First-principles data

When tetragonal Ga6P2As3Sb [P-4m2] (+2% biaxial strain parallel to (001)) is calculated with DFT-HSE06, the lattice constant a is 4.100 Å, the lattice constant c is 16.77 Å, the density is 4.871 g/cm³, the mean distance to the nearest neighbour is 2.463 Å, the shortest distance from Sb to its first shell of neighbours is 2.604 Å and the longest distance from Sb to its first shell of neighbours is 2.604 Å.
When MgZn2SeTe2 [Imm2] is calculated with DFT-r2SCAN, the lattice constant a is 4.280 Å, the lattice constant b is 4.307 Å, the lattice constant c is 18.22 Å, the density is 4.838 g/cm³, the mean distance to the nearest neighbour is 2.590 Å and the mean distance from Zn to its 4 nearest neighbours is 2.609 Å.
We ran DFT-r2SCAN on MgHg3S2Te2 [R3m] and found that its lattice constant a is 4.401 Å, its lattice constant c is 43.14 Å, its density is 6.508 g/cm³ and its mean distance to the nearest neighbour is 2.644 Å.
When orthorhombic Al3Ga2PAs4 [Imm2] (at 2 GPa) is calculated with DFT-HSE06, the lattice constant a is 3.956 Å, the lattice constant b is 3.956 Å, the lattice constant c is 27.96 Å, the density is 4.183 g/cm³, the mean distance to the nearest neighbour is 2.416 Å and the shortest distance from P to its first shell of neighbours is 2.375 Å.